| compound | space group | theory | cell volume per atom [A^3/atom] |
|---|---|---|---|
| HfTiTe6 | Pm | rVV10 | 29.4 |